[PBEsol+DMFT] MnCu2SiS4 in #121: largest long-lived d-shell local moment in the paramagnetic state = 4.790 μB, maximum short-time (τ = 0) d-shell moment = 4.812 μB
[HSE06] Sr2AlNbO6 in Fm-3m, Ta substituting for Nb, 1 in 4 (remark: doubtful: it includes the strain energy of another functional's geometry): energy of substitution = -0.7 eV
[r2SCAN] cobalt diselenide in #227, (001) slab, 9.6 Å film (remark: doubtful: it includes the strain energy of another functional's geometry): specific surface energy = 0.6 J/m2
[HSE06] SnCdPbS3 in #156, (11-20) slab, 4.0 Å film: calculated direct gap E_g,dir = 2.746 eV